{"formula": "orthorhombic YSc2GaN4", "sg": "Pmm2", "case": "lattice parameters set to YIn2GaN4 values", "xc": "PET-OMAD-S (machine-learned potential)", "remark": "without LO-TO splitting", "highest Γ-point phonon frequency [cm^-1]": 584}
{"formula": "ZnSc2SnN4", "sg": "I-4", "xc": "hybrid DFT (HSE06)", "remark": "without LO-TO splitting", "highest Γ-point phonon frequency [cm^-1]": 655}
{"formula": "tetragonal In2GaAl3Sb6", "sg": "P-4m2", "xc": "PET-OMAD-S+D3(BJ) (machine-learned potential)", "remark": "without LO-TO splitting", "highest Γ-point phonon frequency [cm^-1]": 329}
{"formula": "tetragonal Ag2InGaS4", "sg": "I-42m", "xc": "DFT (r2SCAN)", "remark": "without LO-TO splitting", "highest Γ-point phonon frequency [cm^-1]": 342}